Simulation summary

formula; symmetry; system; functional; remark; result
fluorinated (111) surface of cubic bixbyite Y2O3, 3.1 F atoms/nm²; -; reaction Y* + F* + Ga(NMe2)3(g) → Y(NMe2)* + GaF(NMe2)2(g) at a top Y atom (originally bonded to 3 O and 3 F), 1.94 nm² cell; RPBE//r²SCAN+rVV10; not checked against measurements; ligand-uptake reaction energy 1.69 eV
a single Sb adatom on bare NiSi(010), in the setting Pnma, whose b is the shortest axis; -; -; transition-state theory on RPBE with r²SCAN+rVV10's prefactor; "the same calculation in r2SCAN+rVV10 missed its lab check on barriers; probably depends on the cell's size; the thin slab distorts; the surface is metastable, as it has a lower form"; "rate constant k_hop(25 °C) per path, easiest direction 43000 s⁻¹; rate constant k_hop(100 °C) per path, easiest direction 1.5e+06 s⁻¹; rate constant k_hop(250 °C) per path, easiest direction 9.2e+07 s⁻¹; rate constant k_hop(400 °C) per path, easiest direction 8.9e+08 s⁻¹"
HF2⁻ attack on a Si(OSiH3)(OH)2-OSiH3 cluster representing SiO2 with Si–O bond rupture in aqueous medium; -; 2 further explicit waters, etchant at 1 mol/L, associative path; PBE0-D3(BJ)/SMD//B3LYP-D4; "this method missed its lab check; the change with temperature is unreliable"; log₁₀(k_TST/s⁻¹) per bond (80 °C, [etchant] = 1 M) 3.7
pristine platinum (111) substrate; -; "surface Pt atom (bonded to 9 Pt, and to Ti of the adsorbate; 0.2 Å above the adsorbate-free surface's top heavy atom; one of 2 alike) beside the adsorbed product of the step TiCl3* → TiCl2* + Cl* (earlier: TiCl4 dissociates at its bond to Cl), coverage 0.94 per nm²"; r²SCAN+rVV10; "the program warned about the relaxation's electronic state; the product may have lower forms"; "shortest Pt–Pt bond length 2.69 Å; longest Pt–Pt bond length 2.92 Å; surface–adsorbate Pt–Ti bond length 2.39 Å"
reaction Cu(P(CH3)3)(Cp)* + O* → Cu(P(CH3)3)* + cyclo[CH(O)CHCHCHCH]* on Cu(111); -; -; harmonic transition-state theory on r²SCAN+rVV10//rev-vdW-DF2; "the same calculation in rev-vdW-DF2 missed its lab check on barriers; only an estimate, as no saddle converged"; "log10 of the forward rate constant in s⁻¹ at 200 °C, per site at unit coverages 5.2; log10 of the forward rate constant in s⁻¹ at 300 °C, per site at unit coverages 6.4; log10 of the forward rate constant in s⁻¹ at 400 °C, per site at unit coverages 7.2; log10 of the backward rate constant in site⁻¹ s⁻¹ at 300 °C and unit coverages 11.7"
pristine tungsten (110) substrate; -; C atom (bonded to H and 2 C, and to 2 W of the surface) of intact adsorbed Mo(C6H6)2, coverage 0.88 per nm²; PBEsol ΔSCF on r²SCAN+rVV10 geometries; "its lab check passed, but had no case like this; partly dissociated, with a bond stretched by over 18%"; C 1s core-level binding energy relative to EF (calibrated against one experimental peak) 284.58 eV
a-InGaZnO (In:Ga:Zn = 1:2:1); -; "O atom (bonded to 1 In, 2 Ga and 1 Zn; 3.88 Å from the defect) at an O vacancy with one H 2.4 Å away (charge -1; as H on metal; the missing O was bonded to 3 Ga; the metals nearest to the vacant site are Ga at 1.4 Å, Zn at 2.0 Å, Ga at 2.3 Å, Zn at 3.0 Å and Ga at 3.2 Å)"; HSE06 on r²SCAN geometries; "such values missed their lab check; a learned potential made the glass; metals trap two of the electrons, and in HSE06 such forms are almost never as stable as charge +1"; ¹⁷O C_Q 1.99 MHz
Ni at the Mo(110)/Ru(0001) coincidence interface; -; one solute atom per 1.05 nm², matched at 15:16 surface cells, rotated by 24.7°, Ru strained by 3% and 0.9%; RPBE; "the same calculation in r2SCAN missed its lab check; an idealized interface, with no sites tried inside the Ru"; Rice-Wang ΔW_sep per solute, solute retained on the cleaved Mo surface (< 0 embrittling) -0.04 eV
freestanding (010)-oriented ZrO2 thin film 6 cation layers thick, cut from the ferroelectric orthorhombic Pca2_1 phase; -; polar axis c, with 1 × (O replaced by NH) on each face per 27 Å² cell; one-shot HSE06 on r²SCAN+rVV10 orbitals and geometries; "not checked against measurements; the bare film is only metastable"; energy of reaction of the bare film with NH3 to release H2O, per O replaced by NH (exothermic if negative) 1.174 eV
titanium silicide (TiSi2); Cmcm; tin diffusion via vacancies, on Si's site, paired with a vacancy of Si, axes a < c < b, rich limits set by the pure elements or spontaneous vacancies, ignoring other compounds; r²SCAN; "this method missed its lab check; diffusion in real samples may be far faster"; "Ti-rich activation energy for diffusion via equilibrium vacancies 0.62 eV; Si-rich activation energy for diffusion via equilibrium vacancies 1.33 eV"
aqueous conversion of [Ca(HSO4)(H2O)7]⁺ (square antiprismatic, singlet, ligand bound by 1 sulfuryl O, protonated at sulfuryl O) to [Ca(HSO4)(H2O)5]⁺ (pentagonal bipyramidal, singlet, ligand bound by 2 sulfuryl O, protonated at sulfuryl O); -; "balanced by liquid water; ligand, in any protonation state: sulfate"; LC-ωPBE-D3(BJ)/SMD//B3LYP-D4 with no outer waters; not checked against measurements; standard Gibbs energy change at 25 °C -3.7 kJ/mol
pseudomorphic Mo on bare c-TaN(100); -; 1 monolayer; r²SCAN+rVV10; "depends on the slab's thickness, as the crystal is unstable; includes a change of the substrate itself; a soft, vacancy-free slab, unlike the real crystal"; "q_Bader per atom (first layer) 0.07 e; top-layer d-band center, εd − EF 0.03 eV"
hexagonal GaN; -; Rh_i center, charge +1, spin 1, about C3v symmetry, nucleus: N with 4 Ga at 1.94 to 1.95 Å, 5.52 Å from the atom with the most spin, mean of 3 alike; HSE; -; "isotropic hyperfine parameter A_iso of ¹⁴N 1.20 MHz; dipolar hyperfine coupling T of ¹⁴N (A∥ = A_iso + 2T) 0.18 MHz; ¹⁴N quadrupole coupling constant e²qQ/h 0.05 MHz; Voronoi spin population of the atom 0.007 electrons; s-orbital spin population in the atom's PAW sphere 0.001 electrons; integrated p spin density inside the atomic PAW sphere 0.004 electrons"
zinc-blende ZnS(110), with one H2S for each top Zn, a third of them split into SH and H; -; "band of the S-H stretch of hydrogen-bonded SH2 bonded to Zn (the higher in wavenumber of 2 such; one mode per cell), 1.2 nm² cell"; rev-vdW-DF2; -; avg. bond length (stretching bonds) 1.390 Å
a Si vacancy near the interface of SiO2 on Si(111); -; 8.0 Å into the Si from interface 1, at a site bonded to 4 Si; TASK; "one site in one model; a metastable level in HSE06; a nearby site is lower; a lower state of another sort isn't counted; the same calculation in HSE06 missed its lab check"; "(0/-1) charge transition level above the Si VBM 0.76 eV; (-1/-2) charge transition level above the Si VBM 0.73 eV"
alpha-Al2O3; R-3c; Ge_Al center, net spin 0 μB at charge -1 and 1 μB at charge -2; r²SCAN; "one charge is never the lowest (negative U); from an extrapolated curve; such values missed their lab check"; "Franck–Condon energy EFC in final charge state -2, from the ground-state geometry of initial charge state -1 1.83 eV; Huang–Rhys factor on the q = -2 potential energy surface, starting from the q = -1 structure 61"